Computed values

Formula	Symmetry	Method	ΔHf [eV atom⁻¹]	expt.
Ba2TaSbO6	R3	r²SCANh	-2.74	-
CaAuCd	P-62m	DFT (r2SCAN)	-0.67	-
SrCo2Ge2	I4/mmm	DFT (r2SCAN)	-0.36	-
CaNiV2O5	C2221	r²SCAN+U	-2.42	-
BN	P42/mnm	vdW-DF-cx	-1.25	BN (phase not stated): formation enthalpy -254.4 kJ/mol, or -1.318 eV/atom (298 K)
Li3AlP2	Cmce	r²SCANh	-0.88	-
rubidium hexafluoroniobate (RbNbF6)	R3m	DFT (PBE)	-3.15	-
HgAs2	P-3m1	r²SCAN+D4	0.02	-
LiRhGe	P4/nmm	DFT (r2SCAN)	-0.61	-
SbAsO3	P21/c	DFT (PBE)	-1.25	-
Lu2NiPt	Amm2	DFT (r2SCAN)	-0.91	-
La3NiSb5	P63/mcm	DFT (r2SCAN)	-0.92	-
PtTiS2	R-3m	DFT (r2SCAN)	-0.96	-
SrOsB	P4/mmm	DFT (r2SCAN)	0.62	-
PbZnB2O5	C2	DFT (r2SCAN)	-2.09	-
WIr	P4/mmm	DFT (PBE)	-0.29	-
Ta5C4S	R-3m	r²SCAN+rVV10	-0.79	-
BaSmIr	Pbcm	DFT (PBEsol)	-0.41	-
ThRu3Si2	P6/mmm	DFT (r2SCAN)	-0.77	-
Cr3CAs	Cmcm	DFT (r2SCAN)	-0.11	-
Ni2GaSi3	P-4m2	DFT (r2SCAN)	-0.38	-
PbSbF5	Amm2	PBE0	-2.40	-
TlSbO3	R-3	rev-vdW-DF2	-1.32	-
Li2MgGe	Pmmn	DFT (r2SCAN)	-0.35	-
FeNiPt2	P4/mmm	r²SCAN+rVV10	-0.30	-
ScCrB4	Cmmm	DFT (PBE)	-0.70	-
RbCeCu2F8	I422	r²SCAN+U	-2.91	-
ScAl(BO3)2	R-3	DFT (PBE)	-2.85	-
antimony pentachloride (SbCl5)	P63/mmc	optB86b-vdW	-0.80	-
ScS2	Pa-3	DFT (PBE)	-1.27	-
CuCoMnSe4	Imma	DFT (r2SCAN)	-0.49	-
wurtzite-stannite Cu2HgSiS4	-	r²SCAN+rVV10	-0.50	-